Computed values

Task: estimate the PBEsol result for S at the Br position (site 1 of 2) in ordered AgSn$_{0.5}$Ge$_{0.5}$Br$_{3}$ [R3] (1 in every 18 substituted).
Answer: substitutional energy 1.15 eV

Q: What does PBEsol give for Pb$_{2}$MgS$_{2}$Se [P3m1]?
A: The calculated widest band gap in the vicinity of the Fermi level is 0.359 eV and the calculated gap between the highest occupied and lowest unoccupied levels is 0.359 eV.